Simulation summary

low-density amorphous InGaZnO4 (5.24 g/cm³), Ga atom (bonded to 5 O at 1.84 to 2.13 Å), non-defective cell, melt-quench realization 2 by LAK on r2SCAN geometries (remark: such values missed their lab check; a learned potential made the glass) → ⁷¹Ga quadrupole coupling C_Q (eQV_zz/h) -19.6 MHz